cubic BaZrO3 (Pm-3m), +2.25% uniaxial deformation along [001] by PBE → electron effective mass 0.51 mₑ
trigonal NbWMo2S8 (P3m1), -0.75% uniaxial deformation along [1-100] by GFN1-xTB (tight binding) → electronic density of states near the Fermi level (within about 0.4 eV) 0.235 states/eV per atom, E(ε) − E(0) 0.397 meV per atom, axial stress under uniaxial loading (tensile positive) -1.080 GPa
trigonal Si3Ge2Sn (P3m1), biaxially strained by +1.2% in the (10-10) plane by PBE → electronic density of states near the Fermi level (within about 0.2 eV) 0.086 states/eV per atom, E(ε) − E(0) 2.892 meV per atom, average of the two in-plane principal stresses (tension taken as positive) 1.544 GPa
orthorhombic Ce2SnS5 (Pbam), biaxially strained by +0.5% in the (100) plane by LDA (remark: doubtful) → electronic density of states near the Fermi level (within about 0.4 eV) 1.203 states/eV per atom, spin polarization near E_F 63.38 %
monoclinic SnGeBi2Sb2S8 (P2) by PBE → calculated bandgap 0.00 eV
CdGa2O4 (Cc) by PBE → formation energy -1.49 eV/atom [experiment: CdGa2O4 (Fd-3m): formation enthalpy = -324.1 kcal/mol, or -2.008 eV/atom (298 K)]
InGaSSe, two-dimensional (2D) nanosheet, ε_biax = -0.75% in plane by HSE06@PBE (remark: doubtful) → ionisation energy 6.14 eV
HfTi3O8 (Immm) by PBEsol → average ε_∞ 7.037, n_∞ (orientational average) 2.653